Simulation summary

## InGa3Ge4O14 [R-3m]
rev-vdW-DF2 results
remark: doubtful: it includes the strain energy of another functional's geometry
alloy formation enthalpy from the Fd-3m parent compounds In$_2$Ge$_2$O$_7$ and Ga$_2$Ge$_2$O$_7$: -1.660 meV per atom